Task: estimate the PBEsol ΔSCF on r2SCAN+rVV10 geometries result for a surface N atom (bonded to H and Si, and to C of the adsorbate; 0.4 Å below the adsorbate-free surface's top heavy atom) beside reacted MeCHO (inserted into a surface Si-N bond) on amorphous Si₃N₄ (NH₂: 4.3 nm⁻², NH: 4.3 nm⁻²) (coverage 0.86 per nm²) (remark: its lab check passed, but had no case like this; one small patch, and a learned potential made the glass; the surface is metastable, as it has a lower form; other products may be lower).
Answer: N 1s binding energy (referenced to the vacuum level of the adsorbate-free surface, calibrated to one measured line) 402.19 eV and N 1s relative binding energy (substrate line set to zero) 1.03 eV

Q: What does PBEsol ΔSCF on r2SCAN+rVV10 geometries give for an N atom (in C8H19HfN2; bonded to 2 C and Hf) of the adsorbed product of the step O-Hf(NEt2)3* → O-Hf(NEt2)(NEtCHMe)* + HNEt2 (earlier: Hf(NEt2)4 binds at O-H and loses NEt2 as HNEt2) on α-cristobalite SiO₂(101) slab with single (Q3) silanols at a coverage of 4.9 nm⁻² (coverage 0.61 per nm²) (remark: its lab check passed, but had no case like this; the product may have lower forms)?
A: The N 1s binding energy (referenced to the vacuum level of the adsorbate-free surface, calibrated to one measured line) is 402.57 eV.